Computed values

gas-phase dissociative ionization e⁻ + Ga(OiPr) → Ga + OiPr⁺ (rearranged) + 2 e⁻ / PBE0-D3(BJ)//ωB97X-D3(BJ) (remark: not checked against measurements) / thermochemical threshold energy at 0 K 9.64 eV
reaction ScCl3(CO)(g) + e⁻ → ScCl2(CO)⁻(g) + Cl(g) / ωB97M-V//ωB97X-D3(BJ) (remark: not checked against measurements; a ground state's spin is unsure) / thermochemical threshold energy at 0 K 3.44 eV
the gas-phase ion-pair formation e⁻ + CuCp(OH2) → CuCp⁻ + H2O⁺ + e⁻ / ωB97M-V//ωB97X-D3(BJ) (remark: not checked against measurements; a structure keeps a stray imaginary mode) / thermochemical threshold energy at 0 K 12.59 eV
gas-phase dissociative ionization e⁻ + ZnMe(nPr) → ZnMe + nPr⁺ (rearranged) + 2 e⁻ / CCSD(T)//ωB97X-D3(BJ) (remark: not checked against measurements) / thermochemical threshold energy at 0 K 10.34 eV
gas-phase dissociative electron attachment e⁻ + TeCl(OMe) → TeCl + OCH3⁻ / CCSD(T)//ωB97X-D3(BJ) (remark: not checked against measurements) / thermochemical threshold energy at 0 K 0.76 eV
the gas-phase dissociative ionization e⁻ + Hf(OMe) → Hf + OCH3⁺ (rearranged) + 2 e⁻ / B2GP-PLYP-D3(BJ)//ωB97X-D3(BJ) (remark: not checked against measurements; an atom's spin-orbit lowering may be too small) / thermochemical threshold energy at 0 K 12.48 eV
gas-phase EI fragmentation CHCl2I + e⁻ → [CHClI]⁺ + Cl + 2e⁻ / ωB97M-V//ωB97X-D3(BJ) / thermochemical threshold energy at 0 K 11.15 eV
the gas-phase dissociative ionization e⁻ + SnCl4 → SnCl3⁺ + Cl + 2 e⁻ / PBE0-D3(BJ)//ωB97X-D3(BJ) (remark: not checked against measurements) / thermochemical threshold energy at 0 K 12.17 eV